{"compound": "Au2Mg2Sr3Te2", "space_group": "R-3m", "method": "r²SCAN+rVV10", "formation energy [eV/atom]": -1.15}